DFT results

LiV2Cl6 (Pnnm) by r²SCAN -> energy of formation -1.75 eV per atom
NbPS3 (R-3) by r²SCAN+rVV10 -> net moment 0.00 μB per atom
MgZn2MnTe4 (I-42m) by r²SCAN+rVV10 -> largest atomic moment 4.37 μB, magnetisation 0.00 T, lead of parallel spins over the best other order -6 meV per magnetic atom
Li4YCuSn2 (R3m) by r²SCAN -> volume 17.9 Å³ per atom